Simulation summary

formula, space group, lab value, functional, remark, formation energy [eV/atom]
rhodium platinum nickel germanide RhPtNi₂Ge₂, "P4mm, No. 99", -, HSE06, doubtful: it includes the strain energy of another functional's geometry, -0.53
Ru7Al, Fmm2, -, HSE06, doubtful: it includes the strain energy of another functional's geometry, -0.09
TaRuN2, Pmm2, -, r2SCAN, -, -0.41
Ba3MgZn2Cu6, C2/m, -, HSE06, doubtful: it includes the strain energy of another functional's geometry, -0.10
Zn₂RhCu intermetallic, "P4mm, No. 99", -, PET-OMat-S (machine-learned potential), -, -0.15
MgGeO3, P21/m, MgGeO3 (phase not stated): formation enthalpy = -1208.3 kJ/mol (298 K), rVV10, -, -2.25
As1 Bi1 Ca1 O6, "P312, No. 149", -, PBEsol, -, -1.64
Ca1 Cu2 Ge1 Te4, "I4̄2m, No. 121", -, PBEsol, -, -0.34
NaAuBaTe2, P2/c, -, optPBE-vdW, -, -1.08
Br2 I2 Pt1, "P2/m, No. 10", -, r2SCAN+D3(BJ), -, -0.40
titanium vanadium germanide TiVGe, "I4/mmm, No. 139", -, vdW-DF-C09, doubtful: it includes the strain energy of another functional's geometry, -0.61
Na2PdS2, Immm, -, r2SCAN, -, -1.00
BaScAl intermetallic, "P4/nmm, No. 129", -, HSE06, -, -0.23
Ge1 Se8 Si1 Sn2, "P1̄, No. 2", -, BEEF-vdW, -, -0.23
V2MoCr, F-43m, -, PET-OMat-S (machine-learned potential), -, -0.06
NbCuCo4, F-43m, -, r2SCAN, -, 0.00
cobalt molybdenum silicide Co₂MoSi₃, "P4̄m2, No. 115", -, PET-OMat-S (machine-learned potential), -, -0.36
Ca2Pt3Zn, R-3m, -, PET-OMAD-S (machine-learned potential), -, -0.89
tungsten nickel boride WNiB, "Cmcm, No. 63", -, HSE06, doubtful: it includes the strain energy of another functional's geometry, -0.26
Pb3 Se2 Te1, "P2₁/m, No. 11", -, BEEF-vdW, doubtful: it includes the strain energy of another functional's geometry, -0.52
Al2 Ga1 N2 P1, "P3m1, No. 156", -, PBEsol, -, -0.61
RaIn2H6, R3m, -, PBEsol+SOC, doubtful: it includes the strain energy of another functional's geometry, 0.10
LaAuGa intermetallic, "Imm2, No. 44", -, r2SCAN+SOC, -, -0.93
Mg2Zn3S4Se, I-4m2, -, vdW-DF2, -, -1.21